Calculated properties

AlZnCuMg3Y3 [P-6] | DFT-r2SCAN | yttrium 4d occupation number per atom: 2.4 | occupied Y 4d band center relative to the Fermi level: -1.38 eV | copper 3d occupation number per atom: 9.8 | occupied Cu 3d band center relative to the Fermi level: -3.03 eV | zinc 3d occupation number per atom: 9.9 | occupied Zn 3d band center relative to the Fermi level: -7.09 eV
Hg2BiTlBr4 [Cm] | r²SCAN+rVV10 | thallium 6s occupation number per atom: 2.0 | centre of gravity of the occupied Tl 6s states with respect to the top of the valence band: -4.64 eV | thallium 6p occupation number per atom: 0.9 | bismuth 6s occupation number per atom: 2.0 | centre of gravity of the occupied Bi 6s states with respect to the top of the valence band: -11.00 eV | bismuth 6p occupation number per atom: 2.2
monazite-type VLaO4 | DFT-r2SCAN | lanthanum 5d occupation number per atom: 1.0 | centre of gravity of the occupied La 5d states with respect to the top of the valence band: -2.51 eV | lanthanum 4f occupation number per atom: 0.2 | centre of gravity of the occupied La 4f states with respect to the top of the valence band: -1.54 eV | vanadium 3d occupation number per atom: 2.9 | centre of gravity of the occupied V 3d states with respect to the top of the valence band: -2.91 eV
C15H16O4S [P-1] | r²SCAN+rVV10 | sulfur 3p occupation number per atom: 1.4 | centre of gravity of the occupied S 3p states with respect to the top of the valence band: -7.66 eV
Al5Au2Sr [Immm] | DFT-r2SCAN | gold 5d occupation number per atom: 9.6 | occupied Au 5d band center relative to the Fermi level: -6.26 eV | aluminum 3p occupation number per atom: 2.4 | occupied Al 3p band center relative to the Fermi level: -3.82 eV
Ba3B2O6 [C2/m] | DFT-r2SCAN | barium 5p occupation number per atom: 5.9 | centre of gravity of the occupied Ba 5p states with respect to the top of the valence band: -10.91 eV | boron 2p occupation number per atom: 1.1 | centre of gravity of the occupied B 2p states with respect to the top of the valence band: -3.82 eV | oxygen 2p occupation number per atom: 5.2 | centre of gravity of the occupied O 2p states with respect to the top of the valence band: -2.23 eV
IrLa3Se2 [Fddd] | r²SCAN+rVV10 | selenium 4p occupation number per atom: 4.5 | occupied Se 4p band center relative to the Fermi level: -3.88 eV
SrYSb [I4/mmm] | r²SCAN+rVV10 | yttrium 4d occupation number per atom: 2.2 | occupied Y 4d band center relative to the Fermi level: -1.73 eV | antimony 5s occupation number per atom: 1.6 | occupied Sb 5s band center relative to the Fermi level: -9.80 eV | antimony 5p occupation number per atom: 4.4 | occupied Sb 5p band center relative to the Fermi level: -2.99 eV